Computed values

- BaPdGeSi2(100) surface (space group I4mm), slab thickness = 4.4 Å: DFT-r2SCAN average nearest-neighbor distance 2.626 Å, separation of the film's two opposite outermost atomic planes 2.893 Å, minimum distance between any two atoms 2.364 Å
- MgScHf (space group P4/nmm), (100) surface, 6.3 Å film: DFT-r2SCAN average nearest-neighbor distance 3.002 Å, separation of the film's two opposite outermost atomic planes 4.768 Å, minimum distance between any two atoms 2.924 Å
- Ag2SnSTe2 (space group Cmc21), (100) surface, 6.6 Å film: DFT-HSE06 average nearest-neighbor distance 2.605 Å, separation of the film's two opposite outermost atomic planes 4.701 Å, minimum distance between any two atoms 2.513 Å
- Mg-La-Pd-Ag compound MgLaPdAg (space group R3m), (11-20) surface, slab thickness = 7.0 Å: DFT-r2SCAN average nearest-neighbor distance 2.790 Å, separation of the film's two opposite outermost atomic planes 4.772 Å, minimum distance between any two atoms 2.635 Å
- Ba5CaMg4 (space group P4/mmm), (110) surface, 12.2 Å film: DFT-r2SCAN average nearest-neighbor distance 3.653 Å, separation of the film's two opposite outermost atomic planes 9.683 Å, minimum distance between any two atoms 3.556 Å
- BaYPt2 (space group P4/mmm), (110) surface, 7.5 Å film: DFT-r2SCAN average nearest-neighbor distance 2.978 Å, separation of the film's two opposite outermost atomic planes 5.863 Å, minimum distance between any two atoms 2.834 Å
- NaOsOCl4 (space group C2/m), sheet, 1L: rev-vdW-DF2 average nearest-neighbor distance 2.302 Å, distance between the outermost atomic planes 3.298 Å, unit-cell edge length a 3.685 Å, cell length b 6.809 Å
- Hf-Ag-Zn compound HfAgZn (space group P-6m2), (11-20) surface, slab thickness = 9.0 Å: DFT-PBEsol average nearest-neighbor distance 2.709 Å, separation of the film's two opposite outermost atomic planes 7.020 Å, minimum distance between any two atoms 2.544 Å
- rubidium calcium zinc sulfide Rb2CaZn2S4 (space group C2/m), (010) surface, slab thickness = 7.9 Å: DFT-HSE06 average nearest-neighbor distance 2.522 Å, separation of the film's two opposite outermost atomic planes 6.322 Å, minimum distance between any two atoms 2.150 Å
- Mn3Co4Ga (space group I4/mmm), (100) surface, 9.9 Å film: DFT-r2SCAN average nearest-neighbor distance 2.433 Å, separation of the film's two opposite outermost atomic planes 8.226 Å, minimum distance between any two atoms 2.398 Å
- magnesium manganese oxide Mg3MnO4 (space group I4/mmm), (100) surface, slab thickness = 6.4 Å: DFT-HSE06 (remark: not the ground state) average nearest-neighbor distance 2.097 Å, separation of the film's two opposite outermost atomic planes 4.391 Å, minimum distance between any two atoms 2.071 Å
- ruthenium iron phosphide RuFeP4 (space group P2/m), (110) surface, slab thickness = 12.2 Å: DFT-r2SCAN average nearest-neighbor distance 2.227 Å, separation of the film's two opposite outermost atomic planes 10.50 Å, minimum distance between any two atoms 2.140 Å
- Mg-Pd-Zn compound Mg4PdZn2, (0001) film, ~7 Å thick, indexed on the ordered crystal's axes, outermost Mg replaced by Li: DFT-PBEsol average nearest-neighbor distance 2.670 Å, distance between the outermost atomic planes 5.331 Å, nearest-neighbour separation between a substitutional atom and the host film 2.666 Å
- Sr2CdPAs(110) surface (space group Cmc21), slab thickness = 12.6 Å: DFT-HSE06 average nearest-neighbor distance 2.745 Å, separation of the film's two opposite outermost atomic planes 12.21 Å, minimum distance between any two atoms 2.544 Å
- Ga-Bi compound Ga3Bi (space group P63/mmc), (0001) surface, slab thickness = 9.2 Å: DFT-PBEsol average nearest-neighbor distance 2.853 Å, separation of the film's two opposite outermost atomic planes 6.899 Å, minimum distance between any two atoms 2.802 Å
- W2PtPd3 (space group Pmm2), (110) surface, 9.0 Å film: DFT-r2SCAN average nearest-neighbor distance 2.637 Å, separation of the film's two opposite outermost atomic planes 6.923 Å, minimum distance between any two atoms 2.503 Å
- titanium molybdenum carbide Ti3MoC4 (space group I4/mmm), (100) surface, slab thickness = 4.3 Å: DFT-r2SCAN average nearest-neighbor distance 2.090 Å, separation of the film's two opposite outermost atomic planes 2.189 Å, minimum distance between any two atoms 2.019 Å
- Mn-Fe-Ni compound MnFe5Ni4 (space group P4mm), (110) surface, slab thickness = 6.9 Å: DFT-PBEsol average nearest-neighbor distance 2.431 Å, separation of the film's two opposite outermost atomic planes 6.012 Å, minimum distance between any two atoms 2.408 Å
- Ti2Se (space group C2/m), (100) surface, 6.9 Å film: DFT-r2SCAN average nearest-neighbor distance 2.599 Å, separation of the film's two opposite outermost atomic planes 4.791 Å, minimum distance between any two atoms 2.548 Å
- Pt3S4Te2(110) surface (space group C2/m), slab thickness = 11.3 Å: DFT-PBEsol average nearest-neighbor distance 2.393 Å, separation of the film's two opposite outermost atomic planes 9.554 Å, minimum distance between any two atoms 2.257 Å
- Hf-Zr-Bi compound HfZrBi (space group Pnma), (001) surface, slab thickness = 14.2 Å: DFT-r2SCAN average nearest-neighbor distance 3.002 Å, separation of the film's two opposite outermost atomic planes 12.47 Å, minimum distance between any two atoms 2.943 Å
- W-Ir-Rh compound WIrRh (space group P21/m), (010) surface, slab thickness = 10.8 Å: DFT-r2SCAN average nearest-neighbor distance 2.623 Å, separation of the film's two opposite outermost atomic planes 8.646 Å, minimum distance between any two atoms 2.588 Å
- MgNd2TiO6 (space group P21/c), (010) surface, 8.4 Å film: DFT-PBEsol average nearest-neighbor distance 2.004 Å, separation of the film's two opposite outermost atomic planes 7.370 Å, minimum distance between any two atoms 1.829 Å
- Mg-Ta-Ru compound MgTaRu2 (space group Fm-3m), (110) surface, slab thickness = 6.6 Å: DFT-r2SCAN average nearest-neighbor distance 2.620 Å, separation of the film's two opposite outermost atomic planes 5.162 Å, minimum distance between any two atoms 2.561 Å
- CsAuTe2Se(010) surface (space group C2/c), slab thickness = 13.2 Å: DFT-HSE06 average nearest-neighbor distance 2.825 Å, separation of the film's two opposite outermost atomic planes 11.92 Å, minimum distance between any two atoms 2.585 Å
- magnesium lead selenide MgPbSe2 (space group R3m), (11-20) surface, slab thickness = 8.0 Å: DFT-HSE06 average nearest-neighbor distance 2.679 Å, separation of the film's two opposite outermost atomic planes 7.619 Å, minimum distance between any two atoms 2.537 Å
- Sr-Au-Ga-Sn compound SrAuGa2Sn (space group Imm2), (100) surface, slab thickness = 6.5 Å: DFT-r2SCAN average nearest-neighbor distance 2.804 Å, separation of the film's two opposite outermost atomic planes 4.779 Å, minimum distance between any two atoms 2.568 Å
- hafnium nickel carbide Hf2NiC (space group Cmcm), (001) surface, slab thickness = 8.4 Å: DFT-r2SCAN average nearest-neighbor distance 2.289 Å, separation of the film's two opposite outermost atomic planes 7.212 Å, minimum distance between any two atoms 2.111 Å
- nickel zinc germanide Ni6Zn2Ge, (10-10) film, ~12 Å thick, indexed on the ordered crystal's axes, outermost Ni replaced by Au: DFT-PBEsol average nearest-neighbor distance 2.403 Å, distance between the outermost atomic planes 10.90 Å, nearest-neighbour separation between a substitutional atom and the host film 2.629 Å
- Ti-Al compound TiAl12 (space group Im-3), (001) surface, slab thickness = 11.4 Å: DFT-r2SCAN average nearest-neighbor distance 2.715 Å, separation of the film's two opposite outermost atomic planes 10.04 Å, minimum distance between any two atoms 2.646 Å
- sodium magnesium aluminum sulfide NaMg2AlS4 (space group I-42m), (100) surface, slab thickness = 6.0 Å: DFT-HSE06 average nearest-neighbor distance 2.356 Å, separation of the film's two opposite outermost atomic planes 5.475 Å, minimum distance between any two atoms 2.195 Å
- BaCaPt (space group P4/nmm), (100) surface, 11.8 Å film: DFT-r2SCAN average nearest-neighbor distance 3.002 Å, separation of the film's two opposite outermost atomic planes 10.70 Å, minimum distance between any two atoms 2.799 Å